Calculations on the (11-20) face of ordered Cd0.4Zn0.6S0.6Te0.4 (R3m, No. 160) (8.4 Å film) with r2SCAN+D4 (remark: doubtful: it includes the strain energy of another functional's geometry) yield a surface energy of 0.29 J/m2.